{"compound": "orthorhombic CuYSrTeSe2", "space_group": "Cmcm", "method": "r²SCAN+rVV10", "remark": "has imaginary modes; without LO-TO splitting", "highest zone-center phonon [cm⁻¹]": 208}
{"compound": "In2Te5(I)", "method": "r²SCAN+rVV10", "remark": "without LO-TO splitting", "highest zone-center phonon [cm⁻¹]": 204}
{"compound": "monoclinic InNaK2Cl6", "space_group": "P2_1/c", "method": "r²SCAN+rVV10", "remark": "without LO-TO splitting", "highest zone-center phonon [cm⁻¹]": 285}
{"compound": "(NH4)2Cu(PO3F)2·2H2O", "space_group": "C2/m", "method": "r²SCAN+rVV10", "remark": "has imaginary modes; without LO-TO splitting", "highest zone-center phonon [cm⁻¹]": 3573}